Computed values

## Al2Ni2Y [#139], (100) facet, 5.9 Å film
r2SCAN+rVV10 results
E_vac − EF: 4.14 eV

## AlTa3B8 [#191], neutral Al vacancy, 48-atom cell, from the pure elements
DFT (r2SCAN) results
remark: doubtful
formation energy E_f: -0.40 eV

## Zr2Y3N4 [#164], neutral Zr vacancy, 36-atom cell
HSE12s results
electronic DOS in a window of about ±0.4 eV centered on the Fermi energy: 0.367 states/eV per atom

## Cs2ZrCl4Br2 [C2/m], (110) surface, 12.7 Å film
TM results
ionization energy: 6.08 eV

## Pd4WV [#123], (110) facet, 7.7 Å film
hybrid DFT (HSE06) results
electronic DOS in a window of about ±0.2 eV centered on the Fermi energy: 0.621 states/eV per atom

## In3Rb2 [#139]
MACE-MPA-0 (machine-learned potential) results
formation energy per atom: -0.14 eV/atom

## Al3Ag4 [#139]
BLYP results
remark: doubtful
electronic DOS in a window of about ±0.2 eV centered on the Fermi energy: 0.314 states/eV per atom

## Mg2Pd6B [Fm-3m]
DFT (r2SCAN) results
volume: 14.5 Å³/atom

## YScIn6 [P4/mmm], Ge substituting for In (next to 8 In and 4 Y), 1 in 24
r2SCAN+rVV10 results
ΔE_sub: 0.15 eV

## SrMg4AgZn2 [R-3m]
HISS results
electronic DOS in a window of about ±0.4 eV centered on the Fermi energy: 0.338 states/eV per atom

## ZnBeS2 [#33], (100) facet, 15.5 Å film
hybrid DFT (HSE06) results
avg. NN distance rNN: 2.130 angstrom
distance between the top and bottom atomic planes of the slab: 13.93 angstrom
shortest interatomic contact: 1.964 angstrom

## MgCu5 [C2/m], (100) surface, 7.8 Å film
SG4 results
calculated Eg: 0.00 eV